compound  case  functional  remark  E_bind (>0 if bound) with respect to 2 separate F_i at 4.0 Å inside a-HfO2, EF at the a-InGa3Zn2O8 valence-band maximum [eV]
an O vacancy with added 2 F near the interface of amorphous HfO2 on amorphous InGa3Zn2O8  2.0 Å into the amorphous HfO2 from interface 1  r²SCAN  one site in one model; includes a wider rearrangement of the stack; a lower state of another sort isn't counted; a lower structure may be missing; not checked against measurements  1.84